Formula, System, Functional, Remark, Total net spin on silicon atoms [electrons], Total net spin on tantalum atoms [electrons]
diamond cubic silicon, "Ta in an interstitial position (Ta_i), charge 0, spin 1/2, about C3v symmetry", r²SCAN on HSE06 geometries, sensitive to the k-mesh, 0.69, 0.31